{"formula": "OZn", "case": "Cu_Zn–Na_Zn center, charge -1, spin 1/2, about Cs symmetry, nucleus: Cu with 4 O at 1.86 to 2.00 Å, part of the defect and with the most spin", "xc": "HSE", "remark": "transition-metal guests' couplings missed their lab check; much of the isotropic part may be the PAW potential's error; the orbital term is left out, and may be large", "⁶³Cu A-tensor eigenvalue with the smallest absolute value [MHz]": -203, "principal copper-63 hyperfine component of intermediate magnitude [MHz]": 308, "largest-magnitude principal value of the ⁶³Cu hyperfine tensor [MHz]": -688, "core-electron part A1c of the ⁶³Cu contact hyperfine coupling [MHz]": -238}